DFT results

With r²SCAN, we obtain for ScRh6Si4 (P-6m2) a colour CIELAB (L*) of 76, a colour CIELAB (a*) of 3, a colour CIELAB (b*) of 1 and a colour CIELAB (C*) of 3.